First-principles data

[DFT (PBEsol)] SrInP in P3m1, neutral missing indium atom, vs. pure elements, 27 atoms/cell (remark: doubtful): defect formation energy = 1.28 eV
[N12] La2RhSe in R-3m, chlorine on the selenium site, site fraction 1/7 (remark: doubtful: it includes the strain energy of another functional's geometry): substitution energy = -0.01 eV
[r2SCAN meta-GGA] MgV2O4 in I41/amd, Cu substituting for V, 1 in 8: lattice constant a = 5.861 Å, lattice constant c = 8.602 Å, mean distance from the doped site to its 6 nearest neighbours = 2.137 Å, change in volume per atom = 0.386 %
[r2SCAN+SOC] Hf4TiW in Amm2: density of states within about 0.4 eV of the Fermi level = 1.170 states/eV per atom, energy of mixing from Ti5W and Hf5W in the Cmmm structure = 29.38 meV/atom
[r2SCAN meta-GGA] HfTa2SnSe8 in P2/m, neutral native tantalum interstitial, simulation box of 36 atoms: density of states within about 0.4 eV of the Fermi level = 0.277 states/eV per atom
[r2SCAN meta-GGA] Y3Sb in P1: density of states within about 0.4 eV of the Fermi level = 1.239 states/eV per atom
[HSE06+D3(BJ)] InS2 in C2/m: volume = 21.8 Å³ per atom
[HSE06 hybrid DFT] LiBa2ReN4 in P21/m: theoretical widest gap near the Fermi level = 2.830 eV, theoretical gap between filled and empty levels = 2.830 eV
[HSE06 hybrid DFT] MnC4N6 in P42/mnm (remark: not the ground state): lattice constant a = 7.134 Å, lattice constant c = 7.483 Å
[DFT-LDA] ZnSeO3 in Pnma, phosphorus on the oxygen site (1-fold site), 8.33% P doping: theoretical gap between filled and empty levels = 0.215 eV
[optB88-vdW] Pd3Pt2NiGe3 in Pm, silicon on the platinum site (4-fold site), site fraction 1/8 (remark: doubtful: it includes the strain energy of another functional's geometry): substitution energy = 2.03 eV
[HSE06 hybrid DFT] CrNi14Cu in P4/mmm (remark: doubtful: the cells may be in different spin or electronic states, so their differences needn't come from the stated change): largest spin moment on one atom = 3.271 μB
[r2SCAN meta-GGA] (001)-oriented FeCr2S4 surface in C2/m, 15.3 Å thick layer: surface energy = -0.08 J/m²
[DFT (PBEsol)] NaHgPS4 in I-4, (100) surface, 9.5 Å film: mean distance to the nearest neighbour = 2.193 Å, distance between the film's outermost nuclei = 8.534 Å, shortest distance between two atoms = 1.975 Å
[r2SCAN+SOC] (10-10)-oriented La3Rh2In3 surface in P-62m, 13.2 Å thick layer: density of states within about 0.2 eV of the Fermi level = 0.613 states/eV per atom
[N12] Ba2IrCuS4O2 in C2/m (remark: doubtful): density of states within about 0.4 eV of the Fermi level = 0.699 states/eV per atom